With DFT-r2SCAN, we obtain for AuCu5Pt6 (space group Immm, no. 71) a lattice constant a of 3.906 Å, a lattice constant b of 7.359 Å and a lattice constant c of 11.68 Å.

With DFT-r2SCAN, we obtain for a (0 0 1)-oriented Ni2SeTe2 surface (space group P-1, no. 2) (5.0 Å film) a density of states within about 0.2 eV of the Fermi level of 0.875 states/eV per atom.

Calculations on the neutral V_H defect (site 1 of 2) in β-rubidium silanide (30-atom cell) with DFT-PBEsol yield a net spin moment of the cell of 1 μB and a largest spin moment on one atom of 0.082 μB.

Calculations on the neutral In_Pd defect in HfIn3Pd4 (space group I4/mmm, no. 139) (32-atom cell) with r2SCAN+SOC yield a density of states within about 0.4 eV of the Fermi level of 0.327 states/eV per atom.

Calculations on Hf substituting for Ta (site 2 of 2) in BiTaO4 (space group P-1) (1 in 4) with DFT-PBEsol (remark: doubtful: the moment doesn't fit the electron count, so bands are partly filled on this k-mesh) yield a net spin moment of the cell of 0.845 μB and a largest spin moment on one atom of 0.146 μB.

Calculations on the neutral V_As defect (next to 3 Cu) in AgAs2CuSr2 (space group P-6m2, no. 187) (24-atom cell, from the pure elements) with MACE-MPA-0+D3(BJ) (machine-learned potential) yield a formation energy of 3.70 eV.

Calculations on HfO4V (space group P2/c, no. 13) with r2SCAN+D3(BJ)-ATM yield a largest spin moment on one atom of 0.826 μB.

With DFT-r2SCAN, we obtain for the S_I defect (site 1 of 2) in a sheet of zirconium diiodide (1 in 24) a substitution energy of -0.88 eV.